DFT results

Mg3Pd4In2 in P-3m1, #164, neutral palladium-on-indium antisite (Pd_In), 36-atom cell, from the pure elements by DFT (PBEsol) → E_f 0.52 eV
In4NP2As in Pmm2, #25 by DFT (r2SCAN) → lattice parameter along the a axis 4.040 angstrom, lattice parameter b 8.180 angstrom, lattice constant c 5.659 angstrom
Pd2TeSe6 in P-31m, #162, (11-20) surface plane, 10.1 Å film by DFT (r2SCAN) → EA 4.97 eV
CaYAgS3 in P21/m, #11, (1 0 0) surface plane, 7.3 Å film by HISS → calculated minimum direct energy gap 1.988 eV
V2Mn3CoSi2 in R3m, #160, (11-20) surface plane, 9.9 Å film by DFT (PBEsol) (remark: doubtful) → net magnetization 0.22 Bohr magnetons per atom
Nb in Fd-3m, (111) surface, 6.6 Å film by r2SCAN+SOC → E_surf 2.51 J m-2 [experiment: Nb (Im-3m): mean surface energy = 2.1 J/m² (high temperature, printed temperature unit doubtful)]
Ca2PtO4 in Cmmm, #65, neutral oxygen monovacancy (V_O) (4-fold site), 28-atom cell by hybrid DFT (HSE06) (remark: doubtful) → calculated max. energy gap near EF 1.855 eV
Ba2TiSnO6 in Fm-3m, #225 by SevenNet-l3i5 (machine-learned potential) → E_form -2.65 eV atom⁻¹
CoNi2Ga6 in P-3m1, #164, (10-10) surface plane, 13.8 Å film by DFT (PBEsol) → E_surf 1.57 J m-2
ordered PbSnTe1.5S0.5 in P4/mmm, #123 by DFT (r2SCAN) (remark: doubtful: the cell and its end members may not have kept one structure) → ΔH_mix relative to PbSnS2 (P4/mmm) and PbSnTe2 (P4/mmm) 68.15 meV atom⁻¹
Ni2Cu in C2/c, #15, (1 1 0) surface plane, 10.7 Å film by BEEF-vdW → net magnetization 0.32 Bohr magnetons per atom
MgCo in Fd-3m, #227, neutral nitrogen interstitial defect (N_i), 24-atom cell, Mg-rich by hybrid DFT (HSE06) (remark: doubtful: it includes the strain energy of another functional's geometry) → E_f -0.78 eV
Ti2MoNi in P4/mmm, #123 by LAK → density of states within about 0.4 eV of the Fermi energy 0.850 states/eV per atom
BaYP2O8 in P-3m1, #164 by HSEsol → density of states within about 0.4 eV of the Fermi energy 0.631 states/eV per atom
Hf2PdSi2 in Immm, #71 by DFT (PBEsol) → density of states within about 0.2 eV of the Fermi energy 0.537 states/eV per atom, G_Hill 100.6 GPa, Hill-averaged Young's modulus 252.8 GPa, ν_VRH 0.256, longitudinal sound speed in the polycrystalline material 5.375 km/s, transverse acoustic velocity vT in polycrystalline form 3.076 km/s
SrCaIn2Al2TeSe7 in P1 by hybrid DFT (HSE06) → E_form -1.22 eV atom⁻¹
WIrRh in P21/m, (010) surface, 6.5 Å film by DFT (r2SCAN) → calculated electronic band gap 0.00 eV
ordered Cd0.5Zn0.5I2 in P-4m2, #115, tellurium-on-iodine substitution (Te_I) (next to 2 Cd), 1 in 16 by r2SCAN+rVV10 (remark: doubtful: it includes the strain energy of another functional's geometry) → substitution energy E_sub 1.82 eV
MgTiCuIn in P4mm, #99, (1 1 0) surface plane, 6.4 Å film by DFT (PBEsol) → density of states within about 0.2 eV of the Fermi energy 0.957 states/eV per atom
Ba4SnP in P4/mmm, #123, (1 0 1) surface plane, 9.1 Å film by DFT (r2SCAN) → work function Φ 1.63 eV
RhSnTe in P21/c, #14, (1 0 0) surface plane, 11.8 Å film by DFT (r2SCAN) → E_surf 0.70 J m-2
half-Heusler MgPdSb, (1 1 0) surface plane, 11.1 Å film by DFT (r2SCAN) → work function Φ 4.37 eV
YCo2Zn in R3m, #160, (11-20) surface plane, 6.0 Å film by HISS (remark: doubtful: it includes the strain energy of another functional's geometry) → E_surf 1.34 J m-2
A15 Cr3Ir, indium-on-iridium substitution (In_Ir), 1 in 8 by SevenNet-0 (machine-learned potential) → substitution energy E_sub 1.72 eV
SnSi13 in Imm2, B substituting for Si (site 1 of 7), 1 in 26 by DFT (PBEsol) → substitution energy E_sub 0.77 eV
Ti7C2N5 in R-3m, #166, oxygen-on-nitrogen substitution (O_N) (site 2 of 3), 20% O by DFT (PBEsol) → density of states within about 0.4 eV of the Fermi energy 0.419 states/eV per atom
Hf5CN4 in I4/mmm, #139, (0 0 1) surface plane, 11.3 Å film by N12 → density of states within about 0.2 eV of the Fermi energy 0.335 states/eV per atom
Nb2WMo6 in C2/m, (100) surface, 6.1 Å film by MACE-MPA-0 (machine-learned potential) → E_surf 3.14 J m-2
Ta8VMo3 in I4mm by optB88-vdW (remark: doubtful: it includes the strain energy of another functional's geometry) → ΔH_mix relative to Ta2Mo (P4/mmm) and Ta2V (P4/mmm) 0.600 meV atom⁻¹
Hf2ZrPdNiCuAl3 in Pm, #6 by rVV10 (remark: doubtful: it includes the strain energy of another functional's geometry) → E_form -0.57 eV atom⁻¹
Ce2Pd2Pb in P4/mbm, #127, (1 0 0) surface plane, 3.9 Å film by r2SCAN+SOC → density of states within about 0.2 eV of the Fermi energy 4.268 states/eV per atom
ordered Mg0.2Cd0.8Se0.4Te0.6 in R3m, #160 by DFT (PBEsol) → conduction-band effective mass 0.07 mₑ